Calculated properties

compound & space group & functional & calculated DD-RSH-CAM minimum direct gap minus fundamental gap [eV] \\
\hline
Na$_{2}$AgSc$_{3}$Se$_{6}$ & P$\bar{3}$1m & DD-RSH-CAM with spin-orbit coupling & 0.73 \\